Computed values

Crystal  Symmetry  System  Functional  Remark  Electron work function [eV]
monoclinic FePt$_{3}$Ga (001)  C2/c, monoclinic  film 8.7 angstroms in thickness  r²SCAN+rVV10  -  5.1
cubic MgRh$_{2}$Si (110)  Fm$\bar{3}$m, cubic  film 10.5 angstroms in thickness  MVS  -  4.3
monoclinic Rh$_{6}$CoPt$_{2}$ (100)  C2/m, monoclinic  film 21.6 angstroms in thickness  GGA-PBEsol  -  4.9
orthorhombic V$_{3}$B$_{3}$C (001)  Cmcm, orthorhombic  film 7.4 angstroms in thickness  HSE06  -  4.5
tetragonal LaRhAsO (100)  P4/nmm, tetragonal  film 6.1 angstroms in thickness  GGA-PBEsol  -  3.7
monoclinic VNiGe (110)  P2$_{1}$/m, monoclinic  film 11.3 angstroms in thickness  N12  -  3.8
Hf$_{5}$S$_{8}$Se$_{2}$  -  neutral Hf vacancy defect (VHf) (next to 4 S and 2 Se) in a sheet, 30-atom host supercell  GGA-PBEsol  doubtful: the cell, or its vacuum, may be too small for this result  6.4
Ni2InSn2  -  (100) film, about 9 Å thick ({100} on the underlying tetragonal axes), with Sb for the outermost Sn  r²SCAN  -  4.4
HfZrAg$_{2}$  -  (110)-cut slab, ~7 Å thick, outermost Zr replaced by Nb  r²SCAN  -  4.1
tetragonal Ba$_{5}$Sr$_{4}$ (100)  I4/mmm, tetragonal  film 14.3 angstroms in thickness  GGA-PBEsol  -  2.4
InTeS2  R-3m  (10-10) surface, 6.5 Å film  optB86b-vdW  -  5.2
tetragonal SrPd$_{4}$In$_{6}$ (100)  I$\bar{4}$2m, tetragonal  film 10.5 angstroms in thickness  mBEEF  -  4.3
rhombohedral NiB$_{4}$ (11$\bar{2}$0)  R$\bar{3}$m, rhombohedral  film 10.1 angstroms in thickness  r²SCAN  -  5.2
tetragonal CoCu$_{3}$Al (110)  I4mm, tetragonal  film 5.6 angstroms in thickness  GGA-PBEsol  -  4.7
Sr8N4O  F-43m  (001) surface, 16.2 Å film  rSCAN  -  2.7
hexagonal TiVMo$_{2}$N$_{4}$ (11$\bar{2}$0)  P$\bar{6}$m2, hexagonal  film 7.0 angstroms in thickness  r²SCAN+SOC  -  3.9
Sc4Rh2AuCu  R-3m  (10-10) surface, 5.3 Å film  SOGGA  -  3.4
ScPtGaAl  -  (110)-cut slab, slab thickness of about 12 Å, surface indexed in the ordered cell  GGA-PBEsol  -  3.4
tetragonal CaRh$_{2}$Al$_{2}$ (100)  P4/mbm, tetragonal  film 3.7 angstroms in thickness  HSE06  -  4.1
tetragonal WIr$_{2}$Al (110)  P4/mmm, tetragonal  film 8.0 angstroms in thickness  r²SCAN+SOC  -  4.9
tetragonal Sc$_{2}$HfGe$_{2}$ (100)  P4/mbm, tetragonal  film 7.1 angstroms in thickness  AM05  -  3.1
monoclinic PdNb$_{2}$S$_{3}$Se$_{3}$  Cm, monoclinic  nanosheet, 2-layer slab  r²SCAN+D3(BJ)  doubtful  5.3
orthorhombic Ni$_{2}$GaGe$_{2}$ (100)  Pmmn, orthorhombic  film 4.0 angstroms in thickness  r²SCAN  -  4.7
Y$_{3}$PSe$_{2}$  -  (10$\bar{1}$0)-cut slab, approximately 14 Å thick, {211} in cubic notation  GGA-PBEsol  -  3.4
orthorhombic Ag$_{2}$Cu$_{3}$Al$_{8}$ (110)  Cmmm, orthorhombic  film 20.5 angstroms in thickness  OFR2  doubtful  4.4
ScPtSn  -  (110)-cut slab, ~9 Å thick, outermost Pt replaced by Au  r²SCAN  -  4.3
rhombohedral Ti$_{2}$InN (11$\bar{2}$0)  R$\bar{3}$m, rhombohedral  film 7.7 angstroms in thickness  r²SCAN  -  3.7
tetragonal KRh$_{2}$P$_{2}$ (101)  I4/mmm, tetragonal  film 11.1 angstroms in thickness  r²SCAN  -  4.4
monoclinic HfZrCoSi$_{2}$ (010)  C2/m, monoclinic  film 3.8 angstroms in thickness  GGA-PBEsol  -  4.3
monoclinic MoGe$_{2}$O$_{6}$ (001)  C2/c, monoclinic  film 7.9 angstroms in thickness  HSE06  doubtful: the run may have ended in a false, metastable or unconverged electronic or spin state  5.9
rhombohedral HfPd$_{4}$Al$_{3}$ (11$\bar{2}$0)  R$\bar{3}$m, rhombohedral  film 11.0 angstroms in thickness  vdW-DF2  -  4.7
tetragonal Sc$_{4}$AsSe$_{4}$ (110)  I4/m, tetragonal  film 6.0 angstroms in thickness  r²SCAN+rVV10  -  3.8